ωB97X-D3(BJ) predicts that the transition state of the gas-phase insertion WF6 + GeH2 → W(GeH2F)F5 (singlet path, step 1 of 2) has an unsigned imaginary frequency ν_i of 133 cm⁻¹ and an overall charge on the first reactant's atoms by Hirshfeld (stockholder) partitioning of 0.06 e. optB88-vdW//rev-vdW-DF2 gives HCOOH on EtCp-precovered Ru(10-15) (1.8 EtCp/nm²) (A = 1.69 nm²) (remark: the same calculation in rev-vdW-DF2 missed its lab check on clean surfaces; an adsorbed state may be short-lived) an adsorption energy E_ads (negative = bound) of -1.33 eV. PBEsol on HSE06 geometries predicts that Al-site Sc neighboring the Al vacancy in aluminum nitride (charge -1, spin 1, about Cs symmetry, nucleus: Sc with 5 N at 1.96 to 2.73 Å, part of the defect, 4.32 Å from the atom with the most spin) (remark: transition-metal guests' couplings missed their lab check) has an isotropic ⁴⁵Sc hyperfine coupling constant A_iso of -2.98 MHz and a b(⁴⁵Sc) (where A_∥ = a + 2b) of 1.69 MHz. harmonic transition-state theory on optB88-vdW//rev-vdW-DF2 predicts that the reaction Cu(hfac)(vtms)* → Cu(CF3C(O)CC(CF3)O)(vtms)* + H* on Al/Cu-terminated η2-CuAl(001) (axes b < c < a) (hfac: hexafluoroacetylacetonate, vtms: vinyltrimethylsilane, SiC5H12) (remark: the same calculation in rev-vdW-DF2 missed its lab check on barriers; the barrier may be too low, as DFT didn't follow the whole path; a much lower path may exist; it probably has a faster way to split) has a log10 of the forward rate constant in s⁻¹ at 200 °C of -6.3, a log10 of the forward rate constant in s⁻¹ at 300 °C of -2.9, a log10 of the forward rate constant in s⁻¹ at 400 °C of -0.4, a log10 of the reverse rate coefficient in s⁻¹ per surface site at 300 °C, for unit coverages of the reacting species of 5.0 and a log10 of the reactive sticking coefficient at 300 °C of 0.0. B3LYP-D4/C-PCM with 12 explicit outer waters gives [Ge(C9H6NO)(OH)4]- in aqueous media (octahedral, singlet, ligand bound by 1 phenolic O and 1 ring N; ligand, in any protonation state: 8-hydroxyquinolinate) a mean interatomic distance from Ge to the ligand's phenolic O of 2.000 Å, an average Ge–N(ring) bond length of 2.096 Å, an average Ge–O distance to the hydroxo ligands of 1.878 Å, a number of H-bonds donated to outer-shell waters of 4 and a total number of HBs accepted from the outer solvating waters of 6. r²SCAN with half a core hole gives an O atom (neighbours Zn at 1.89 Å (which has 4 O), Zn at 1.91 Å (4 O), Zn at 1.93 Å (4 O)) in amorphous indium-zinc oxide (1:5 In:Zn) (melt-quench model no. 1, without defects, 1 eV smearing, energy calibration from the experimental ZnO peak position) (remark: not checked against measurements; a learned potential made the glass) an O K-edge absorption cross section at the 1st of 2 peaks of 1.07 Mb and a maximum cross-section σ_max of O K-edge absorption peak 2 of 2 of 0.69 Mb. TASK on r²SCAN+rVV10 geometries gives 2H-WSe2 (P63/mmc) with P on 2.08% of the Se sites (6.7×10²⁰ cm⁻³) (bulk layered crystal, periodic array of neutral dopants, at the undoped r2SCAN+rVV10 lattice, no spin-orbit coupling) (remark: the same calculation in HSE06 missed its lab check) a calculated energy gap change due to doping, between the band edges of host character of -0.099 eV. HSE06 ΔSCF on r²SCAN+rVV10 geometries predicts that an O atom (in C5H5O3Ru; bonded to 2 O) of the adsorbed product of the step O-Ru(C5H5)* + O3 → O-Ru(C5H5O3)* (earlier: RuCp2 binds at O-H and loses Cp as CpH) on α-cristobalite SiO2(101) with 4.9 single silanols per nm² (coverage 0.61 per nm²) (remark: not checked against measurements; the product may have lower forms; less sure, as electrons probably drifted into a level that the hole pulls down) has an O 1s core-level shift relative to O bonded to 2 O in gas-phase O3 of -7.04 eV. HSE06 ΔSCF on r²SCAN+rVV10 geometries predicts that a surface Zr atom (bonded to 7 O, and to N of the adsorbate; 1.4 Å below the adsorbate-free surface's top heavy atom) beside the adsorbed product of the step O-H* + Ta(NMe2)5 → O-Ta(NMe2)4* + HNMe2 on monoclinic ZrO2(001) hydroxylated to 7.5 bridged OH groups/nm² (adsorbate coverage of 0.93 per nm²) (remark: its lab check passed, but had no case like this; its calibration, in a metal, may not carry over; the product may have lower forms; less sure for a transition metal in a compound) has a Zr 3d5/2 binding energy (referenced to the vacuum level of the adsorbate-free surface, calibrated to one measured line) of 186.70 eV. binary-encounter-Bethe (BEB) theory on G0W0 levels//ωB97X-D3(BJ) predicts that gaseous B(GeH3)Cl2 (name: dichloro(germyl)borane) (remark: not checked against measurements) has a total EI cross section (12 eV) of 0.195 Å², a total EI cross section (15 eV) of 1.88 Å², a total EI cross section (20 eV) of 5.28 Å², a total EI cross section (30 eV) of 9.76 Å², a total EI cross section (50 eV) of 12.9 Å² and a total EI cross section (70 eV) of 13.2 Å². PW6B95-D3(BJ)//ωB97X-D3(BJ) predicts that the gas-phase protolysis ScCp3 + N2H4 → Sc(NH2NH)Cp2 + CpH (remark: the same calculation in ωB97M-V missed its lab check on transition metals' reaction enthalpies) has a Δ_rH(298 K) of 1.0 kJ mol⁻¹. r2SCAN meta-GGA gives Au on a lattice site neighboring O in an interstitial position in silicon (lowest-energy configuration for each charge state) a defect relaxation volume in charge state -1 at E_F = E_VBM of 13.1 Å^3, a relaxation volume in charge state -1 with the Fermi level at the conduction band minimum of 15.9 Å^3, a minimum dE_f/dε over defect orientations for biaxial tensile strain in the (001) plane, q = -1, E_F at the VBM of -137 meV/%, an upper bound over defect orientations of the formation energy change per unit tensile biaxial strain in the (001) plane, charge -1, Fermi level at VBM of -27 meV/%, a strain sensitivity of the defect formation energy under [110] uniaxial tensile stress, signed minimum over orientations (q = -1, Fermi level at VBM) of -130 meV/% and an upper limit over orientations of the formation energy vs. tensile strain slope, uniaxial stress along [110], charge -1, Fermi energy at the valence band edge of 27 meV/%.